Computed values

Fm-3m NdN(100) on P-62m CaP(10-10); r2SCAN+rVV10 with HSE06 band edges (remark: 4f levels left out); valence band offset (NdN relative to CaP) -0.95 eV; conduction band offset (NdN relative to CaP) -1.48 eV